1. w-GaN:In with In at 8.33% of cation sites, zero pressure, one Ga44In4N48 SQS: HSE06 on r2SCAN+rVV10 geometries (remark: this method missed its lab check) calculated band-gap energy (counting any defect levels) 2.93 eV
2. monoclinic (P21/c) HfO2 with Mg on 9.38% of the cation sites and compensating vacancies on 4.69% of the O sites, stress-free, one quasi-random Hf29Mg3O61 cell: HSE06 on r2SCAN+rVV10 geometries (remark: not checked against measurements) calculated band-gap energy (counting any defect levels) 5.34 eV
3. P21/c monoclinic phase of ZrO2 with Ti dopants occupying 6.25% of cation sites, epitaxially strained to the (001) plane of the polar phase at +1% biaxial strain, in its own lowest-energy orientation, single Zr30Ti2O64 SQS: HSE06 on r2SCAN+rVV10 geometries (remark: not checked against measurements) calculated band-gap energy (counting any defect levels) 4.70 eV
4. magnesium-doped Hf0.5Zr0.5O2 in the polar Pca2_1 phase, Mg on 6.25% of cation sites with compensating V_O on 3.12% of O sites, (001) film, in-plane biaxial strain 0%, a single quasi-random Hf15Zr15Mg2O62 configuration: GGA-PBEsol (remark: not checked against measurements) calculated band-gap energy (counting any defect levels) 3.78 eV